{"formula": "orthorhombic RhSi (rhodium silicide)", "sg": "#62", "case": "Ti in an interstitial position", "xc": "RPBE on r2SCAN geometries", "remark": "not checked against measurements", "solution energy of Ti relative to bulk Ti [eV]": 2.46}
{"formula": "hexagonal MoP (molybdenum phosphide)", "sg": "#187", "case": "Mg in an interstitial position", "xc": "PBEsol on r2SCAN geometries", "remark": "not checked against measurements", "solution energy of Mg relative to bulk Mg [eV]": 6.02}
{"formula": "tetragonal IrO2 (iridium oxide)", "sg": "#136", "case": "Sn replacing O, chemical-potential range limited by precipitation of the pure elements or by vacancies forming spontaneously, without other compounds as competing phases", "xc": "optB86b-vdW on r2SCAN geometries", "remark": "not checked against measurements", "heat of solution of bulk tin at the Ir-rich limit [eV]": 5.11, "heat of solution of bulk tin at the O-rich limit [eV]": 6.53}
{"formula": "Ti5Si3", "sg": "P63/mcm", "case": "Zr on Ti's site, the lowest of the inequivalent sites", "xc": "optB86b-vdW on r2SCAN geometries", "remark": "not checked against measurements", "heat of solution of zirconium (references: bulk Zr and bulk Ti) [eV]": -0.12}